First-principles data

| formula | system | method | remark | reduction of the lattice thermal conductivity at 300 K [%] | added thermal resistivity at 300 K [m K/kW] |
|---|---|---|---|---|---|
| 3C-silicon carbide | tungsten-on-carbon substitution (WC), charge state +2, off-center W, free-carrier scattering neglected, defect concentration 1×10²⁰ cm⁻³ | HSE06 (partly with r²SCAN force constants) + T-matrix and Boltzmann transport | the same calculation in r2SCAN missed its lab check on dopants that give free carriers; the defect's scattering is probably a little low; may not be converged in the phonon mesh; from a small supercell, whose images affect the defect strongly | 76 | 5.8 |